When the reaction SiH2Cl2* → SiHCl2* + H* on Co/Si-terminated CoSi(100) precovered with 2.6 acac per nm² (1.56 nm² cell, acac: acetylacetonate) is calculated with harmonic transition-state theory on optB88-vdW//rev-vdW-DF2 (remark: the same calculation in rev-vdW-DF2 missed its lab check on clean surfaces' barriers; it may split as it lands), the log10(kf/s⁻¹) at 200 °C is 8.4, the log10(kf/s⁻¹) at 300 °C is 9.0 and the log10(kf/s⁻¹) at 400 °C is 9.4. We ran r2SCAN on r2SCAN+rVV10 geometries on the reaction Ga-O + NH3 → Ga-NH2 + H-O of one molecule with one Ga-O bond in amorphous Ga2O3 (at one 1.79 Å bond picked for a low transition state and for a low product, with the attacked Ga bonded to 4 O, and the leaving O to 2 Ga at an angle of 103° to the bond) (remark: barely checked against measurements; a learned potential made the glass; other bonds change too; probably about 0.2 eV too low, to judge by coupled cluster on molecules; the search is unsure in glasses with a metal; the attacked bond doesn't fully break; includes a lasting rearrangement of the glass) and found that its barrier height ΔE‡ relative to the infinitely separated molecule and glass is 0.03 eV.